Calculated properties

r2SCAN gives PaAc₂N₄ (Pbam) a magnetisation μ0M of 0.073 T and a Fermi-level spin polarization of -56 %.
r²SCAN+rVV10 gives Cs3Ce3PuSe8 (R-3m) a magnetisation μ0M of 0.15 T and a Fermi-level spin polarization of 100 %.
r²SCAN+U predicts that FeCoCdF₆ (P4₂nm) has a magnetisation μ0M of 0.10 T.
r2SCAN predicts that InPt₂La₅ (I4/mcm) has a magnetisation μ0M of 0.020 T and a Fermi-level spin polarization of 3 %.
r²SCAN+U gives PuAc₂O₆ (Pnnm) a magnetisation μ0M of 0.13 T.
r²SCAN+rVV10 gives InEuI₃ (Cmcm) a magnetisation μ0M of 0.40 T.
r²SCAN+rVV10 gives Sc₂CeRb₃S₆ (C2/m) a magnetisation μ0M of 0.038 T.
r²SCAN+U predicts that Ni3Cr2V(PO4)6 (R3) has a magnetisation μ0M of 0.084 T and a Fermi-level spin polarization of 100 %.
r2SCAN gives Cr₂CoTe₄ (C2/m) a magnetisation μ0M of 0.53 T and a Fermi-level spin polarization of 23 %.
r²SCAN+U+rVV10 gives VNa₃K₃I₈ (R3̄m) a magnetisation μ0M of 0.060 T.
r²SCAN+rVV10 predicts that LaPuH2I4 (P-6m2) has a magnetisation μ0M of 0.25 T.
r2SCAN gives VPd2Pt9 (P4/mmm) a magnetisation μ0M of 0.038 T and a Fermi-level spin polarization of 25 %.
r2SCAN gives Cr₆W₅Ti (Immm) a magnetisation μ0M of 0.11 T and a Fermi-level spin polarization of -34 %.
r2SCAN gives ZrTi5Pd6 (Cmmm) a magnetisation μ0M of 0.013 T and a Fermi-level spin polarization of -2 %.
r²SCAN+rVV10 predicts that PuPaNa₂Te₄ (P2/m) has a magnetisation μ0M of 0.32 T and a Fermi-level spin polarization of 100 %.
r²SCAN+U predicts that VNpKBr₆ (P3̄1c) has a magnetisation μ0M of 0.25 T.
r²SCAN+U+rVV10 predicts that CrScO₂Br₂ (Pmm2) has a magnetisation μ0M of 0.31 T.
r²SCAN+rVV10 gives TiCr₄Te₈ (P3̄m1) a magnetisation μ0M of 0.41 T and a Fermi-level spin polarization of 33 %.
r2SCAN gives FeCo2PdN (P4/mmm) a magnetisation μ0M of 1.40 T and a Fermi-level spin polarization of -75 %.
r2SCAN gives Co₄Fe₅Ge (C2/m) a magnetisation μ0M of 2.08 T and a Fermi-level spin polarization of 4 %.
r²SCAN+U predicts that CsNiC₂O₆ (C2/c) has a magnetisation μ0M of 0.086 T and a Fermi-level spin polarization of 100 %.
r2SCAN predicts that PuUCa₂P₄ (P2/m) has a magnetisation μ0M of 0.36 T and a Fermi-level spin polarization of 100 %.
r²SCAN+rVV10 gives RbSr2PuBr8 (P2/m) a magnetisation μ0M of 0.13 T.
r2SCAN gives Rh₂CoMg (P4/mmm) a magnetisation μ0M of 0.80 T and a Fermi-level spin polarization of -70 %.
r²SCAN+U gives WCe₆O₁₂ (R3̄) a magnetisation μ0M of 0.24 T and a Fermi-level spin polarization of 100 %.
r²SCAN+U predicts that Al₂CeLaO₆ (R32) has a magnetisation μ0M of 0.11 T.
r2SCAN gives Sn₃AgY₅ (P6₃/mcm) a magnetisation μ0M of 0.075 T and a Fermi-level spin polarization of 36 %.
r2SCAN predicts that AlRu₂Ce₂ (Cmce) has a magnetisation μ0M of 0.049 T and a Fermi-level spin polarization of 2 %.
r2SCAN predicts that hexagonal VBaSe₃ (P6₃/mmc) has a magnetisation μ0M of 0.093 T and a Fermi-level spin polarization of 89 %.
r²SCAN+rVV10 gives LiTl3U2Se6 (C2/m) a magnetisation μ0M of 0.14 T and a Fermi-level spin polarization of 100 %.
r2SCAN predicts that Al₄EuBaO₈ (P3̄1m) has a magnetisation μ0M of 0.43 T.
r²SCAN+U predicts that V₅O₁₂ (P2₁/c) has a magnetisation μ0M of 0.047 T.